Task: estimate the r2SCAN result for C at an interstitial site in Al3GaP4 (P-43m) (atomically ordered alloy) (remark: the spin is unsure; a lower state may be missing).
Answer: local moment on the C atom (charge 0, in its PAW sphere) 0.43 μB and local moment on the C atom (charge -1, in its PAW sphere) 0.10 μB

Task: estimate the r2SCAN on HSE06 geometries result for Si on Hf's site next to W on Hf's site in monoclinic HfO2 (P21/c) (charge +1, spin 1/2, about C1 symmetry, nucleus: W with 7 O at 1.91 to 2.22 Å, part of the defect and with the most spin) (remark: transition-metal guests' couplings missed their lab check; the orbital term is left out, and may be large; the isotropic part lacks core polarization; in a test radical the isotropic part was over 25% off the all-electron value).
Answer: axial ¹⁸³W hyperfine coupling b (A∥ = a + 2b) -30.4 MHz

Q: What does RPBE-D3//r2SCAN+rVV10 give for HCOOH adsorbed on bare Si0.5Ge0.5(100), with buckled dimers (p(2×2)) (coverage 0.82 per nm², intact) (remark: the same calculation in r2SCAN+rVV10 missed its lab check; one random arrangement of the alloy)?
A: The adsorption energy (negative if bound) is -0.76 eV.

Task: estimate the LAK on r2SCAN geometries result for GaAs (F-43m) with Tl on 6.25% of the Ga sites (1.4×10²¹ cm⁻³) (periodic array of neutral dopants, at the undoped r2SCAN lattice, no spin-orbit coupling) (remark: not checked against measurements).
Answer: energy of the conduction valley at L relative to the band edge (undoped host) 0.276 eV and change on doping in the energy of the conduction valley at L relative to the band edge 0.011 eV

Q: What does PBEsol on r2SCAN geometries give for a Bi dopant on an Al site in AlTiN2 (I41/amd) (atomically ordered alloy) (remark: not checked against measurements)?
A: The solution energy (against bulk Bi and bulk Al) is 8.56 eV.

Task: estimate the rev-vdW-DF2 result for subsurface interstitial S under the ferromagnetic Ni(100) surface (1.8 S atoms/nm², most stable site 2.15 to 4.3 Å deep) (remark: a host atom moved far off its site).
Answer: vibrational frequency of S in the fixed host (lowest of three modes) 272 cm⁻¹, vibrational frequency of S in the fixed host (middle of three modes) 278 cm⁻¹ and vibrational frequency of S in the fixed host (highest of three modes) 402 cm⁻¹

Task: estimate the RPBE//r2SCAN+rVV10 result for the reaction Mg(C5H5)2(g) → MgC5H5* + C5H5* (dissociative adsorption; MgC5H5 goes to the Ga atom and C5H5 to the N atom) at two top atoms that face each other across a trough (bare Ga and bare N) on clean GaN(11-20) (1.14 nm² cell) (remark: not checked against measurements).
Answer: adsorption energy before reaction (negative if bound) 0.03 eV

Task: estimate the PBEsol result for in-plane diffusion of Re in the Σ3 (112)/[1-10] symmetric tilt GB of BCC Mo (remark: the same calculation in r2SCAN missed its lab check).
Answer: segregation energy from its most stable site in bulk Mo (negative if bound) -0.15 eV

Q: What does r2SCAN+rVV10 give for monoclinic (P21/c) Hf0.5Zr0.5O2 with Y on 12.5% of cation sites and F on 6.25% of anion sites (unstressed, disorder represented by a single Hf14Zr14Y4O60F4 quasirandom cell) (remark: not checked against measurements)?
A: The Hill bulk modulus is 181 GPa and the Hill shear modulus is 89 GPa.

Task: estimate the HSE06 on r2SCAN geometries result for a Ga atom (neighbours O at 1.81, 1.84, 1.87 and 1.90 Å; nearest metal Zn at 3.18 Å; 4.14 Å from the defect) at an O vacancy holding one H (charge 0; as H on metal; the missing O was bonded to 4 In; nearest metals In at 2.2 Å, In at 2.3 Å, In at 2.6 Å, In at 2.7 Å and Ga at 3.6 Å) in amorphous InGaZnO4 with a low mass density of 5.53 g cm⁻³ (remark: not checked against measurements; a learned potential made the glass; this method's Ga and In couplings were 30 to 70% too small in two measured radicals; the isotropic part lacks core polarization; this form is never the stable one in HSE06).
Answer: isotropic ⁶⁹Ga hyperfine coupling 75.8 MHz, principal ⁶⁹Ga hyperfine value (smallest in size) 72.0 MHz, principal ⁶⁹Ga hyperfine value (middle in size) 72.3 MHz and principal ⁶⁹Ga hyperfine value (largest in size) 83.2 MHz

Task: estimate the rev-vdW-DF2//r2SCAN+rVV10 result for the reaction O-H* + TiCp(NMe2)3 → O-Ti(C5H5)(NMe2)2* + HNMe2 (first ligand exchange) on α-cristobalite SiO2(101) with 4.9 single silanols per nm² (1.63 nm² cell) (remark: not checked against measurements; includes a rearrangement after desorption).
Answer: desorption energy of the gaseous product -0.27 eV

Task: estimate the r2SCAN+rVV10 result for the reaction MoCl5 → MoCl4* + Cl* (dissociative adsorption) on clean Pd(111) (cell cross-section 1.05 nm² parallel to the surface) (remark: not checked against measurements; r2SCAN+rVV10's magnetism here may be an artefact).
Answer: adsorption energy before reaction (negative if bound) -3.91 eV, reaction energy (from the separated reactants to the product) -3.97 eV and reaction energy (from the separated reactants to the product, at the best site found) -4.14 eV

Q: What does LAK on r2SCAN geometries give for an In atom (bonded to 5 O; 3.44 Å from the defect) at interstitial H (charge -1; as H on metal; nearest metals Zn at 1.7 Å, In at 2.0 Å, Zn at 2.5 Å, Zn at 3.2 Å and In at 3.3 Å) in amorphous In-Zn oxide (In:Zn = 5:1) (remark: such values missed their lab check, which had only other elements; a learned potential made the glass; usually not the lowest form at this charge)?
A: The quadrupole coupling C_Q of ¹¹⁵In is 191 MHz.

Q: What does PBEsol give for an isolated Al adatom on single-layer MoTe2 (remark: the same calculation in r2SCAN+rVV10 missed its lab check on metal adatoms)?
A: The adsorption energy from the free atom (negative if bound) is -1.564 eV.

Task: estimate the ωB97M-V/C-PCM//B3LYP-D4 result for the aqueous cleavage of the Si-O bond of SiF-O at a corner of the prism Si6O9, on the edge between its two triangles, whose other corners bear H (a cluster model of SiO2) by OH⁻ (plus 3 explicit H2O, etchant conc. 1 M, proceeding associatively) (remark: this method missed its lab check).
Answer: Gibbs energy barrier at 25 °C (largest rise from the reactants or any minimum reached first) 47.5 kJ/mol and log10 of the Eyring rate per bond in s⁻¹ (25 °C, 1 mol/L of etchant) 4.5

Task: estimate the DD-PBE0 result for an interstitial O2 molecule in a-InGaZnO of composition In:Ga:Zn = 2:1:3 (EF = E_CBM, with respect to O2(g)) (remark: a learned potential made the glass; not checked against measurements, and a related check on crystals missed; without dispersion).
Answer: standard deviation over sites beside voids of the formation energy (charge -1) 0.35 eV